First-principles data

ScIn3O6 [Pmn2_1]; HSE06 (remark: doubtful: it includes the strain energy of another functional's geometry); E_mix (ref. Sc2O3 and In2O3, both Pnma) -0.255 meV atom⁻¹
Sc7InO12 [Pm]; vdW-DF2 (remark: doubtful: the cell and its end members may not have kept one structure); E_mix (ref. Sc2O3 and In2O3, both Pnma) 9.569 meV atom⁻¹